Calculated properties

Pna21 CdP2(010) on F-43m InSb(110) | r2SCAN+rVV10 with HSE06 band edges | valence band offset of CdP<sub>2</sub> with respect to InSb: -0.117 eV | conduction band offset of CdP<sub>2</sub> with respect to InSb: 1.91 eV
I41/a BaMoO4(001) on Ibam SiS2(010) | r2SCAN+rVV10 with HSE06 band edges | valence band offset of BaMoO<sub>4</sub> with respect to SiS<sub>2</sub>: -0.930 eV | conduction band offset of BaMoO<sub>4</sub> with respect to SiS<sub>2</sub>: 0.719 eV